DFT results

DFT-r2SCAN run on InGaZnO₄ (amorphous, low density, 5.24 g/cm³), O atom (bonded to 2 In and 2 Zn; 3.84 Å from the defect) at an O vacancy holding two H (charge +2; as one H on metal and a hydroxyl; the missing O was bonded to 2 Ga and 1 Zn; nearest metals Ga at 1.9 Å, Ga at 1.9 Å, Zn at 2.6 Å, In at 3.6 Å and Ga at 3.8 Å) (remark: such values missed their lab check; a learned potential made the glass) finished: quadrupole coupling C_Q of ¹⁷O = -1.39 MHz, field-gradient asymmetry η = 0.81
LAK on r2SCAN geometries run on amorphous oxide with a metal composition of In:Ga:Zn = 2:1:1, O atom (bonded to 3 In and 1 Zn; to 2 In, 1 Ga and 1 Zn without the defect; 2.71 Å from the defect) at an O vacancy (charge +2; the missing O was bonded to 3 In and 1 Zn; nearest metals In at 2.2 Å, In at 2.2 Å, In at 2.4 Å, Zn at 2.9 Å and In at 3.6 Å) (remark: such values missed their lab check; a learned potential made the glass; includes a lasting rearrangement of the glass) finished: quadrupole coupling C_Q of ¹⁷O = 1.92 MHz
DFT-r2SCAN run on a-InGaO (In:Ga = 3:1), O atom (bonded to 3 In and 1 Ga; 3.78 Å from the defect) at an O vacancy (charge +2; the missing O was bonded to 3 In; nearest metals In at 2.3 Å, In at 2.4 Å, In at 2.5 Å, In at 2.8 Å and Ga at 3.7 Å) (remark: such values missed their lab check; a learned potential made the glass) finished: quadrupole coupling C_Q of ¹⁷O = 1.45 MHz, field-gradient asymmetry η = 0.49
r2SCAN with semicore states run on a-InZnO (In:Zn = 2:1), O atom (bonded to 3 In and 1 Zn at 2.06 to 2.17 Å), defect-free, melt-quenched sample 1 (remark: such values missed their lab check; a learned potential made the glass) finished: quadrupole coupling C_Q of ¹⁷O = 0.93 MHz
HSE06 on r2SCAN geometries run on amorphous oxide with a metal composition of In:Ga:Zn = 5:1:3, O atom (bonded to 2 Ga and 2 Zn; 3.23 Å from the defect) at interstitial H (charge +1; as a hydroxyl; nearest metals Ga at 2.4 Å, Zn at 2.5 Å, Zn at 2.6 Å, Zn at 3.1 Å and Ga at 3.2 Å) (remark: such values missed their lab check; a learned potential made the glass; includes a lasting rearrangement of the glass) finished: quadrupole coupling C_Q of ¹⁷O = 3.47 MHz
r2SCAN with semicore states run on amorphous oxide with a metal composition of In:Ga:Zn = 10:1:1, O atom (bonded to 3 In at 2.08 to 2.20 Å), defect-free, melt-quenched sample 1 (remark: such values missed their lab check; a learned potential made the glass; the sign means little, as η is near 1) finished: quadrupole coupling C_Q of ¹⁷O = 6.03 MHz
HSE06 on r2SCAN geometries run on amorphous oxide with a metal composition of In:Ga:Zn = 1:4:1, O atom (bonded to 3 Ga; 2.59 Å from the defect) at interstitial H (charge -1; as H on metal; nearest metals Ga at 1.5 Å, Zn at 1.7 Å, Ga at 2.9 Å, Ga at 3.3 Å and Ga at 3.4 Å) (remark: such values missed their lab check; a learned potential made the glass; usually not the lowest form at this charge) finished: quadrupole coupling C_Q of ¹⁷O = 5.30 MHz
LAK on r2SCAN geometries run on amorphous In-Ga-Zn oxide (In:Ga:Zn = 2:2:1), O atom (bonded to 2 In, 1 Ga and 1 Zn at 1.86 to 2.33 Å), defect-free, quenched sample 2 (remark: such values missed their lab check; a learned potential made the glass) finished: quadrupole coupling C_Q of ¹⁷O = -2.64 MHz
HSE06 on r2SCAN geometries run on amorphous oxide with a metal composition of In:Ga:Zn = 1:2:1, O atom (bonded to 1 Ga and 3 Zn; 3.53 Å from the defect) at an O vacancy holding one H (charge -1; as H on metal; the missing O was bonded to 3 Ga; nearest metals Ga at 1.4 Å, Zn at 2.0 Å, Ga at 2.3 Å, Zn at 3.0 Å and Ga at 3.2 Å) (remark: such values missed their lab check; a learned potential made the glass; metals trap two of the electrons, and in HSE06 such forms are almost never as stable as charge +1) finished: quadrupole coupling C_Q of ¹⁷O = -2.27 MHz
DFT-r2SCAN run on amorphous oxide with a metal composition of In:Ga:Zn = 3:1:2, O atom (bonded to 1 In, 1 Ga and 2 Zn at 1.95 to 2.22 Å), defect-free, melt-quenched sample 3 (remark: such values missed their lab check; a learned potential made the glass) finished: quadrupole coupling C_Q of ¹⁷O = -2.64 MHz, field-gradient asymmetry η = 0.89
LAK on r2SCAN geometries run on amorphous-phase Ga₂O₃, O atom (bonded to 3 Ga at 1.82 to 1.91 Å), defect-free, melt-quenched sample 4 (remark: such values missed their lab check; a learned potential made the glass) finished: quadrupole coupling C_Q of ¹⁷O = 6.35 MHz
DFT-r2SCAN run on amorphous oxide with a metal composition of In:Ga:Zn = 1:1:2, O atom (bonded to 2 In and 2 Zn; 3.54 Å from the defect) at interstitial H (charge -1; as H on metal; nearest metals Zn at 1.7 Å, Zn at 1.7 Å, Zn at 2.7 Å, In at 2.9 Å and Zn at 3.0 Å) (remark: such values missed their lab check; a learned potential made the glass; usually not the lowest form at this charge) finished: quadrupole coupling C_Q of ¹⁷O = 4.36 MHz, field-gradient asymmetry η = 0.49
DFT-r2SCAN run on amorphous oxide with a metal composition of In:Ga:Zn = 1:3:2, O atom (bonded to 1 In, 2 Ga and 1 Zn at 1.92 to 2.10 Å), defect-free, melt-quenched sample 1 (remark: such values missed their lab check; a learned potential made the glass) finished: quadrupole coupling C_Q of ¹⁷O = 2.51 MHz, field-gradient asymmetry η = 0.72
r2SCAN with semicore states run on a-InZnO (In:Zn = 1:5), O atom (bonded to 1 In and 3 Zn at 1.84 to 2.54 Å), defect-free, melt-quenched sample 2 (remark: such values missed their lab check; a learned potential made the glass) finished: quadrupole coupling C_Q of ¹⁷O = -2.52 MHz